HSE06 on r2SCAN+rVV10 geometries gives an unsupported 6-cation-layer (101) slab cleaved from ferroelectric o-ZrO2 (Pca21) (polar along c, each face carrying 3 H2O per 37 Å² cell, with 1 H⁺ fewer on the positive face and 1 more on the negative face) (remark: not checked against measurements; sensitive to the arrangement of H; the k-mesh can miss a band edge) an electron affinity (from the bulk band edge, polarization's positive face) of 2.02 eV and an electron affinity (from the bulk band edge, polarization's negative face) of 0.64 eV.